First-principles data

Formula, Space group, Case, Functional, Remark, Result, experiment
TiPdAlAs, Pmn21, "(100) surface, 9.0 Å film", DFT (LDA), doubtful: it includes the strain energy of another functional's geometry, surface energy 1.53 J/m2, -
θ-Al2O3, C2/m, "(110) surface, 8.6 Å film", DFT-PBEsol, -, electron affinity 3.44 eV, Al2O3 (amorphous): electron affinity = 3 eV
bismuth oxysulphide, "Fmmm, orthorhombic", "neutral vacant O site, 25-atom supercell, referenced to the pure elements", DFT-PBE, -, defect formation energy 3.31 eV, -
(110)-oriented Be₃ZnO₄ surface, "Amm2, orthorhombic", film thickness 3.9 Å, DFT-PBE, -, ionization energy 6.76 eV, -
β-cobalt metal, -, -, DFT-PBEsol, -, net moment 1.62 μB/atom, "saturation moment per atom = 1.7 μB (fcc, bulk phase value)"
GaAl2AsSb2, Imm2, "(010) surface, 12.7 Å film", DFT-PBE, doubtful: it includes the strain energy of another functional's geometry, surface energy 0.56 J/m2, -
(10-10)-oriented wurtzite cadmium(II) telluride surface, -, film thickness 8.1 Å, DFT-PBE, -, surface energy 0.17 J/m2, -
(110)-oriented B1 lead(II) selenide surface, -, film thickness 10.8 Å, revPBE, -, ionization energy 4.00 eV, -
ordered Si₀.₅Sn₀.₅, "Ama2, orthorhombic", -, DFT-PBE, -, density of states within about 0.4 eV of the Fermi level 0.386 states/eV per atom, -
VSnS₄, "P2/m, monoclinic", "2D sheet, N = 2 layers", DFT (LDA), -, work function 6.18 eV, -
Y₃AlF₁₂, "Im-3m, cubic", -, DFT-PBEsol, doubtful: the cell and its end members may not have kept one structure, energy of mixing from YF3 and AlF3 in the Pm-3m structure 57.04 meV/atom, -
ordered Sn₀.₇₅Ge₀.₂₅O₂, "Pmmm, orthorhombic", "P substituting for O (site 1 of 4), site fraction 1/16", DFT (r2SCAN), -, lattice constant a 3.243 Å; lattice constant b 6.658 Å; lattice constant c 6.773 Å; mean distance from the doped site to its 3 nearest neighbours 2.348 Å; change in volume per atom 6.172 %, -